Task: estimate the HSE06 result for Mg2Cd4S4TeSe in Cm.
Answer: hole conductivity effective mass (directional harmonic mean) 0.461 m0 and alloy formation enthalpy from the Imm2 parent compounds MgCd₂S₂Te and MgCd₂S₂Se 2.714 meV per atom

Q: What does rev-vdW-DF2 give for Br₄ICl₃ in Imm2 (remark: doubtful)?
A: The hole conductivity effective mass (directional harmonic mean) is 1.567 m0.

Q: What does r²SCAN give for CaZnSi₂N₄ in I4̄ (remark: doubtful)?
A: The hole conductivity effective mass (directional harmonic mean) is 3.026 m0.

Task: estimate the TM result for MgHg₂Te₃ in Cmc2₁.
Answer: hole conductivity effective mass (directional harmonic mean) 0.182 m0

Task: estimate the PBEsol result for Ba₃SrMg₂Si₄O₁₄ in Cm (remark: doubtful).
Answer: hole conductivity effective mass (directional harmonic mean) 3.555 m0

Q: What does PBEsol give for CsKPdH6 in F-43m (remark: doubtful)?
A: The hole conductivity effective mass (directional harmonic mean) is 1.985 m0.

Q: What does EV93 give for a 2D sheet of RhTeBr in P2₁/m (N = 2 layers) (remark: doubtful)?
A: The hole conductivity effective mass (directional harmonic mean) is 0.322 m0.

Q: What does r2SCAN+D3(BJ)-ATM give for Fr2Tl3I5 in C2/m (remark: doubtful)?
A: The hole conductivity effective mass (directional harmonic mean) is 0.876 m0.

Q: What does PBEsol give for Ga₄Al₂AsSb₅ in C2?
A: The hole conductivity effective mass (directional harmonic mean) is 0.078 m0.

Q: What does r²SCAN give for NaAg₂TlSe₂ in P3̄m1 (remark: doubtful: the gap is so narrow that the bands may be inverted)?
A: The hole conductivity effective mass (directional harmonic mean) is 0.626 m0.

Task: estimate the r2SCAN+rVV10 result for Al₄Te₄BrClI₂ in P1.
Answer: hole conductivity effective mass (directional harmonic mean) 0.703 m0

Task: estimate the PBEsol result for Ag₂Zn₂TeO₆ in C2/m.
Answer: hole conductivity effective mass (directional harmonic mean) 1.639 m0 and median ħω of optical transitions 6.642 eV

Task: estimate the vdW-DF2 result for ordered GaSe₀.₅S₀.₅ in Imm2.
Answer: hole conductivity effective mass (directional harmonic mean) 0.339 m0

Q: What does MS-PBEl give for AlGeO₃ in P3̄1m?
A: The hole conductivity effective mass (directional harmonic mean) is 0.675 m0.

Task: estimate the r2SCAN+SOC result for Rb₂CaCl₂I₂ in I4/mmm.
Answer: hole conductivity effective mass (directional harmonic mean) 1.284 m0

Q: What does TM give for SnZnTe₂ in P6₃mc (remark: doubtful: the gap is so narrow that the bands may be inverted)?
A: The hole conductivity effective mass (directional harmonic mean) is 0.285 m0.

Q: What does r2SCAN+D4 give for Ba2Ag2S2Se in C2/m?
A: The hole conductivity effective mass (directional harmonic mean) is 0.839 m0.

Q: What does r²SCAN give for SrLa₂SnO₆ in P2₁/c (remark: doubtful)?
A: The hole conductivity effective mass (directional harmonic mean) is 1.884 m0.

Task: estimate the TASK result for ordered Al₀.₅In₀.₅S in Pmn2₁.
Answer: hole conductivity effective mass (directional harmonic mean) 0.541 m0

Q: What does PBEsol give for AgAl₃As₂Te₂ in P4̄m2 (remark: doubtful)?
A: The hole conductivity effective mass (directional harmonic mean) is 0.644 m0.

Task: estimate the PBEsol result for CaMgV₄O₁₀ in Amm2 (remark: doubtful).
Answer: hole conductivity effective mass (directional harmonic mean) 6.491 m0

Q: What does HLE17 give for a 2D sheet of Sr₂SnI₆ in C2/m (1 monolayer)?
A: The hole conductivity effective mass (directional harmonic mean) is 1.900 m0.

Task: estimate the r2SCAN+D3(BJ) result for a 2D sheet of CdI2-type silicon disulfide (N = 2 layers) (remark: doubtful: two programs disagree under rVV10).
Answer: hole conductivity effective mass (directional harmonic mean) 0.337 m0

Task: estimate the SG4 result for Ca2PbBr6 in P-31m.
Answer: hole conductivity effective mass (directional harmonic mean) 0.692 m0

Task: estimate the mBJ result for ordered PbSe₀.₂₅Te₀.₇₅ in P1̄ (remark: doubtful).
Answer: hole conductivity effective mass (directional harmonic mean) 0.148 m0

Q: What does MS0 give for a 2D sheet of ordered GaTe₀.₅Se₀.₅ in C2/m (1 monolayer)?
A: The hole conductivity effective mass (directional harmonic mean) is 2.897 m0.

Q: What does LDA give for MgCd₄SeTe₄ in Cm?
A: The hole conductivity effective mass (directional harmonic mean) is 0.176 m0.

Q: What does HSE06 give for AlB₇Sb₈ in Imm2?
A: The hole conductivity effective mass (directional harmonic mean) is 0.253 m0 and the alloy formation enthalpy from the P42/mnm parent compounds AlSb and BSb is 111.0 meV per atom.

Task: estimate the WC result for Zn₅Te₂SSe₂ in P1.
Answer: hole conductivity effective mass (directional harmonic mean) 0.250 m0

Task: estimate the PBEsol result for AgAu₃Al₄S₂Te₆ in P1 (remark: doubtful).
Answer: hole conductivity effective mass (directional harmonic mean) 0.343 m0

Task: estimate the vdW-DF3-opt1 result for BaSrW2O8 in I-4m2 (remark: doubtful).
Answer: hole conductivity effective mass (directional harmonic mean) 2.633 m0

Q: What does r2SCAN+rVV10 give for a sheet of LiSnBr3 in Cmc21 (2 layers)?
A: The hole conductivity effective mass (directional harmonic mean) is 1.884 m0.